Simulation summary

Within r²SCAN with HSE06's shift, a-SiYAlOxNy (Si:Y:Al = 50:38:12, O:N = 85:15) (remark: a learned potential made the glass) is found to have a calculated Tauc gap of 5.13 eV and a refractive index n at λ = 633 nm of 1.809. Within r²SCAN with HSE06's shift, a-HfScOxNy (Hf:Sc = 52:48, O:N = 50:50) (remark: a learned potential made the glass) is found to have a calculated Tauc gap of 3.28 eV and a refractive index n at λ = 633 nm of 2.473. Within r²SCAN with HSE06's shift, a-Ge0.4Se0.12S0.48 (remark: a learned potential made the glass; this method failed a lab check: Tauc gap, between like materials) is found to have a calculated Tauc gap of 1.61 eV. a-Sn0.09Ge0.5Si0.11S0.3 was studied in r²SCAN with HSE06's shift (remark: a learned potential made the glass; this method failed a lab check: Tauc gap, between like materials), where its calculated Tauc gap equals 0.646 eV. Within r²SCAN with HSE06's shift, a-Al0.39Hf0.37Zr0.24O1.805 (remark: a learned potential made the glass) is found to have a calculated Tauc gap of 5.41 eV and a refractive index n at λ = 633 nm of 2.000. Within r²SCAN with HSE06's shift, a-Si0.53B0.19Na0.18Zr0.1O1.635 (remark: a learned potential made the glass) is found to have a calculated Tauc gap of 6.26 eV and a refractive index n at λ = 633 nm of 1.541. a-HfLuOxNy (Hf:Lu = 67:33, O:N = 66:34) was studied in r²SCAN with HSE06's shift (remark: a learned potential made the glass), where its calculated Tauc gap equals 3.50 eV and its refractive index n at λ = 633 nm equals 2.318. Within r²SCAN with HSE06's shift, a-Nb0.81Bi0.19O2.31 (remark: a learned potential made the glass) is found to have a calculated Tauc gap of 3.95 eV.